First-principles data

At the DFT (LDA) level, the (100) tetragonal BaCoRhGe2 surface in I-4m2, no. 119 (4.1 Å thick film) shows a work function Φ of 4.3 eV. At the DFT-HSE06 level, the neutral Te vacancy (site 3 of 4) in rhombohedral AuSn3Te4 in R3m, no. 160 (cell size N_atoms = 32) shows a density of states within about 0.4 eV of the Fermi energy of 0.252 states/eV per atom. At the N12 level, Na substituting for Cu in chalcopyrite CuBS2 (site fraction 1/10) (remark: doubtful: it includes the strain energy of another functional's geometry) shows a ΔE_sub of -0.4 eV. According to DFT-PBEsol, the (10-10) hexagonal La3Au2Ag3 surface in P-62m, no. 189 (6.4 Å thick film) (remark: doubtful) has a density of states within about 0.2 eV of the Fermi energy of 0.726 states/eV per atom.